formula  system  method  remark  electron affinity χ [eV]
Sn4S5Se3  sheet, +1% uniaxial strain in its plane, at right angles to a shortest lattice vector  optB86b-vdW  doubtful  5.22
CuCl2  sheet, +2% biaxial strain in its plane  GGA-PBE  -  6.41